First-principles data

When an H atom (neighbours Zn at 1.63 Å (which has 3 O), Zn at 2.13 Å (3 O), In at 2.16 Å (5 O); nearest O at 2.63 and 2.78 Å) at an O vacancy holding one H (charge 0; as H on metal; the missing O was bonded to 1 In, 1 Ga and 2 Zn; nearest metals Zn at 1.7 Å, In at 2.1 Å, Ga at 2.3 Å, Zn at 2.4 Å and In at 3.4 Å) in a-InGaZnO4 (cooling rate 270 K/ps) is calculated with r2SCAN meta-GGA (remark: not checked against measurements; a learned potential made the glass; it may ionize in a larger cell; this form is never the stable one in HSE06), the isotropic hyperfine constant A_iso of ¹H is 138 MHz, the principal hyperfine parameter A_ii of ¹H (smallest in magnitude) is 132 MHz, the intermediate-magnitude principal value of the ¹H hyperfine tensor is 134 MHz and the ¹H HFCC (largest-magnitude principal component) is 149 MHz.